First-principles data

r2SCAN+D3(BJ) gives Ca2PbCl6 in #162 (+0.75% biaxial strain in the (0001) plane) a volume of 28.9 Å³/atom.